A surface Ti atom (bonded to 5 O, and to F of the adsorbate; 0.7 Å below the adsorbate-free surface's top heavy atom) beside intact adsorbed XeF2 on bare (101) surface of anatase TiO2 (surface coverage 0.86 nm⁻²) was studied in r2SCAN on r2SCAN+rVV10 geometries (remark: at best metastable, as a reacted form is lower), where its Bader charge on Ti in the ground state equals 2.31 e and its final-state partial charge on Ti from Bader analysis, including the charge of the core hole equals 2.11 e.